With r2SCAN+rVV10 with HSE06 band edges, we obtain for the tetragonal CdGeAs$_2$ (100)/hexagonal CaTa$_4$O$_{11}$ (11$\bar{2}$0) interface a ΔE$_v$ (CdGeAs$_2$ relative to CaTa$_4$O$_{11}$) of 3.73 eV and a ΔE$_c$ (CdGeAs$_2$ relative to CaTa$_4$O$_{11}$) of -0.765 eV.

With r2SCAN+rVV10, we obtain for a mullite-type Bi$_2$Al$_4$O$_9$ (010)/rhombohedral Bi$_2$Te$_2$S (0001) junction an ideal work of separation (W$_{sep}$) of 0.168 J/m², a shortest interatomic distance across the interface of 3.45 Å and an interface dipole potential of 0.0224 eV.

With r2SCAN+rVV10, we obtain for Au (001)/TeO$_2$ (101) an interface distance d$_{int}$ of 2.36 Å.

With r2SCAN+rVV10 with HSE06 band edges, we obtain for the half-Heusler YNiSb (110)/rhombohedral ZnSnO$_3$ (11$\bar{2}$0) interface a ΔE$_v$ (YNiSb relative to ZnSnO$_3$) of 3.57 eV and a ΔE$_c$ (YNiSb relative to ZnSnO$_3$) of 0.828 eV.

Calculations on the TaN (110)/1L-GaS junction with r2SCAN+rVV10 with HSE06 band edges (remark: the sheet didn't stay whole; this method failed a lab check: a barrier's change between two contacts, against spectra) yield an n-type Schottky barrier of 1.07 eV and a p-type Schottky barrier of 2.20 eV.

Calculations on the orthorhombic YF$_3$ (101)/rhombohedral KLuS$_2$ (0001) interface with r2SCAN+rVV10 with HSE06 band edges yield a ΔE$_v$ (YF$_3$ relative to KLuS$_2$) of -7.47 eV and a ΔE$_c$ (YF$_3$ relative to KLuS$_2$) of -0.439 eV.

With r2SCAN+rVV10 with HSE06 band edges, we obtain for a ScOBr/In2Se3-oct van der Waals heterostructure (remark: this method failed a lab check: barrier for holes) a ΔE$_v$ (In$_2$Se$_3$-oct relative to ScOBr) of 1.18 eV.

Calculations on a rhombohedral Ga$_2$O$_3$ (0001)/t-ZrO$_2$ (001) junction, lattice match 2 with r2SCAN+rVV10 yield an ideal work of separation (W$_{sep}$) of 1.15 J/m², a shortest interatomic distance across the interface of 1.90 Å and an interface dipole potential of -0.0206 eV.

Calculations on AlN/Al0.875Ga0.125N on Al0.9375Ga0.0625N(0001) with HSE06 with spin–orbit coupling (remark: this method failed a lab check: barrier for holes) yield a ΔE$_v$ (AlN relative to Al$_{0.875}$Ga$_{0.125}$N) of -0.0483 eV.

Calculations on AlP/AlAs on AlAs0.5P0.5(001) with HSE06 with spin–orbit coupling yield a ΔE$_c$ (AlAs relative to AlP) of 0.292 eV, a ΔE$_v$ (AlP relative to AlAs) of -0.510 eV, a calculated energy gap of AlP of 2.05 eV and a calculated energy gap of AlAs of 1.84 eV.

With r2SCAN+rVV10, we obtain for a body-centered cubic Na (111)/fluorite-type PtIn$_2$ (111) junction an ideal work of separation (W$_{sep}$) of 1.22 J/m², a shortest interatomic distance across the interface of 2.85 Å and a ΔΦ (Na relative to PtIn$_2$) of -1.59 eV.

With r2SCAN+rVV10 with HSE06 band edges, we obtain for the tetragonal TlInTe$_2$ (110)/cubic Ge (111) interface a ΔE$_v$ (TlInTe$_2$ relative to Ge) of -0.747 eV and a ΔE$_c$ (TlInTe$_2$ relative to Ge) of -0.506 eV.

With r2SCAN+rVV10, we obtain for a Mn5Si3-type Ti$_5$Si$_3$ (0001)/hexagonal Si$_3$N$_4$ (0001) junction (remark: this method failed a lab check: work of separation) an ideal work of separation (W$_{sep}$) of 3.84 J/m².

With r2SCAN+rVV10, we obtain for a bixbyite-type Pr$_2$O$_3$ (110)/cubic InP (110) junction an ideal work of separation (W$_{sep}$) of 1.37 J/m², a shortest interatomic distance across the interface of 2.11 Å and an interface dipole potential of -2.52 eV.

With DFT (PBEsol), we obtain for La$_8$Co [Fm$\bar{3}$m, #225] (partner: Mg(0001), face: (1 1 1)) (remark: relaxed again to a volume 11% smaller than its try's) a work of adhesion to Mg(0001) (PBEsol) of 1.33 J/m², a wetting ratio W$_{ad}$/2γ with Mg(0001) (PBEsol) of 1.06 and an interface energy with Mg(0001) (PBEsol) of 0.00 J/m².

Calculations on Fm-3m Li2Se(111) on Fd-3m Si(111) with r2SCAN+rVV10 yield a shortest interatomic distance across the interface of 2.44 Å.